Crystal & Symmetry & Method & Bader partial charge averaged over N sites [e] & Bader partial charge averaged over H sites [e] & Bader partial charge averaged over Cd sites [e] & Bader partial charge averaged over C sites [e] & Bader partial charge averaged over O sites [e] & Bader partial charge averaged over Cl sites [e] \\
\hline
C12H12CdCl2N2O2 & No. 2 & r²SCAN+rVV10 & -1.24 & 0.07 & 1.25 & 0.33 & -1.12 & -0.67 \\